Computed values

Formula & Symmetry & Functional & Bulk modulus K [GPa] & experimental value \\
\hline
rhombohedral ordered In$_{0.5}$Ga$_{0.5}$Te & R3m & PET-MAD-S 1.6+D3(BJ) (machine-learned potential) & 25 & - \\
TiGeSi4N8 & Pm & PET-MAD-S 1.6 (machine-learned potential) & 207 & - \\
cubic SrTiO$_{3}$ & Pm$\bar{3}$m & PET-OMat-S (machine-learned potential) & 169 & bulk modulus = 174.1 GPa (perovskite, cubic, 298 K, adiabatic, from single-crystal elastic constants, ultrasonic pulse) \\
cubic Sr$_{3}$NCl$_{3}$ & Pm$\bar{3}$m & PET-OMat-S+D3(BJ) (machine-learned potential) & 45 & - \\
FeSi-type AuBe & - & PET-MAD-S 1.6 (machine-learned potential) & 148 & - \\
cubic Mg$_{3}$Al & Pm$\bar{3}$m & PBE & 45 & - \\
RhCo2Ni & P3m1 & PET-OMat-S (machine-learned potential) & 193 & - \\
trigonal IrCoNiSi$_{6}$ & P3m1 & MACE-MPA-0 (machine-learned potential) & 175 & - \\